First-principles data

HSE06 run on Sr3Pt4Zn4 in #12, Cu-for-Zn substitution (CuZn) (4-fold site), 1 out of 12 finished: electronic DOS in a window of about ±0.4 eV centered on the Fermi energy = 0.276 states/eV per atom
HSE06 run on BaCa2LaNi in #123, neutral Ca antisite on the La site (CaLa), 30-atom host supercell finished: electronic DOS in a window of about ±0.4 eV centered on the Fermi energy = 0.724 states/eV per atom